Formula & Symmetry & Theory & Remark & Piezoelectric strain coefficient (d14) [pC/N] & Piezoelectric strain coefficient (d16) [pC/N] & Piezoelectric strain coefficient (d21) [pC/N] & Piezoelectric strain coefficient (d22) [pC/N] & Piezoelectric strain coefficient (d23) [pC/N] & Piezoelectric strain coefficient (d25) [pC/N] \\
\hline
Ba$_3$Sc$_2$Ge$_4$O$_{14}$ & C2, no. 5 & DFT (r2SCAN) & signs depend on the cell's orientation & 2.8 & -6.8 & -5.2 & 6.3 & -1.9 & 2.7 \\